Compound  Space group  System  Functional  Work function [eV]
Ti₂Mn₃Al(0 0 1) surface  C2/m, no. 12  -  r2SCAN meta-GGA  3.81
Ti₂Mn₂FeAl(0 1 0) surface  Cmcm, no. 63  -  r2SCAN meta-GGA  4.14
orthorhombic CoSe2  Pnnm  (120) surface  r2SCAN meta-GGA  5.30
TiAu4  I4/m  (231) surface  r2SCAN meta-GGA  4.88
Y₂Rh₂IrAuHg₂(1 0 1) surface  Pmmm, no. 47  -  r2SCAN+rVV10  3.94
orthorhombic TiNiSi  Pnma  (201) surface, no spin  r2SCAN meta-GGA  4.18
CrNb₂N₃(101̄2) surface  P6̄2m, no. 189  -  r2SCAN meta-GGA  3.83
LaCo₄B₄(1 1 0) surface  P4₂/n, no. 86  without spin polarization  r2SCAN meta-GGA  2.13
MoMn(2 2 1) surface  Fd3̄m, no. 227  -  r2SCAN meta-GGA  4.00
Hf4Ta2C3N2  R-3m  (01-18) surface  r2SCAN meta-GGA  2.99
NiPd₆Sb(1 0 1) surface  P4/nmm, no. 129  -  r2SCAN meta-GGA  4.68
TlNi₂Te₂(0 0 1) surface  I4/mmm, no. 139  -  r2SCAN meta-GGA  3.27